Calculated properties

CuAgNi2Al2 [Amm2] by HSE06 => DOS within ~0.2 eV of E$_{F}$ 0.336 states/eV per atom
cubic Br6 In2 W1 [Fm-3m, cubic] by PBEsol => DOS within ~0.2 eV of E$_{F}$ 0.954 states/eV per atom
ReVS2Se2 [P-6m2] by vdW-DF-cx => DOS within ~0.2 eV of E$_{F}$ 0.879 states/eV per atom, maximum local spin moment 0.000 Bohr magnetons
tetragonal Sc1 Se1 Y1 [P4/nmm, tetragonal], fixed YScTe cell by SG4 => DOS within ~0.2 eV of E$_{F}$ 1.032 states/eV per atom, shear modulus (VRH average) 28.05 GPa, Young's modulus E in the Hill approximation 67.77 GPa, C11 64.01 GPa, C12 35.82 GPa, C13 18.21 GPa
tetragonal Ba1 Ca3 Sr2 [P4/mmm, tetragonal], -1% (100) biaxial strain by r2SCAN+D3(BJ) => DOS within ~0.2 eV of E$_{F}$ 1.370 states/eV per atom, E(ε) − E(0) -0.234 meV atom⁻¹, half-trace of the in-plane stress tensor (compression negative) -0.007 GPa
monoclinic Mn2 Ni1 Pd1 Pt2 Ru2 [C2/m, monoclinic], fixed Fe$_{2}$Pt$_{2}$PdMn$_{2}$Ni cell by N12 (remark: doubtful) => DOS within ~0.2 eV of E$_{F}$ 1.346 states/eV per atom, spin polarization near E$_{F}$ 27.57 %, maximum local spin moment 3.186 Bohr magnetons
tetragonal Mo1 Ta6 [I4/mmm, tetragonal], P = 1.5 GPa by r2SCAN => DOS within ~0.2 eV of E$_{F}$ 1.129 states/eV per atom
tetragonal Ga1 Ru2 Sc3 [P4/mmm, tetragonal] by r2SCAN+D3(BJ)-ATM => DOS within ~0.2 eV of E$_{F}$ 0.464 states/eV per atom
orthorhombic Cu5 Sn1 [Cmmm, orthorhombic] by r2SCAN => DOS within ~0.2 eV of E$_{F}$ 0.272 states/eV per atom
NiAs-type CrS [P63/mmc], on the lattice of NbS by LDA+SOC => DOS within ~0.2 eV of E$_{F}$ 1.238 states/eV per atom, maximum local spin moment 2.566 Bohr magnetons, largest single-atom μ$_{orb}$ (magnitude) 0.021 Bohr magnetons [observed: unstrained CrS (monoclinic, C2/c): ordered moment = 3.4 μB (for Cr, neutron diffraction)]
trigonal Al2 C2 Nb1 Zr3 [P3m1, trigonal], +2% equibiaxial strain in (0001), other strain components zero by PBEsol => DOS within ~0.2 eV of E$_{F}$ 0.381 states/eV per atom, E(ε) − E(0) 13.02 meV atom⁻¹, half-trace of the in-plane stress tensor (compression negative) 6.192 GPa
Zr2Ti2C3 [C2/m], +4.5% shear strain between [001] and [010] by PBEsol => DOS within ~0.2 eV of E$_{F}$ 0.436 states/eV per atom, E(ε) − E(0) 12.58 meV atom⁻¹, shearing stress 6.821 GPa
trigonal Au1 Cu2 In1 Sn4 [P-3m1, trigonal] by r2SCAN => DOS within ~0.2 eV of E$_{F}$ 0.416 states/eV per atom
cubic Au3 Mn1 Na1 Te4 [P-43m, cubic], fixed NaAu$_{3}$TiTe$_{4}$ cell by r2SCAN (remark: doubtful) => DOS within ~0.2 eV of E$_{F}$ 0.449 states/eV per atom
monoclinic Ag7 Pt1 [C2/m, monoclinic] by r2SCAN => DOS within ~0.2 eV of E$_{F}$ 0.288 states/eV per atom, shear modulus (VRH average) 34.10 GPa, Young's modulus E in the Hill approximation 93.29 GPa, isotropic Poisson ratio (VRH) 0.368, longitudinal sound velocity v$_{l}$ (polycrystalline) 3.744 km/s, isotropic aggregate V$_{S}$ 1.712 km/s
Co2NiCu [P21/m] by r2SCAN => DOS within ~0.2 eV of E$_{F}$ 0.883 states/eV per atom, spin polarization near E$_{F}$ -66.67 %, maximum local spin moment 1.960 Bohr magnetons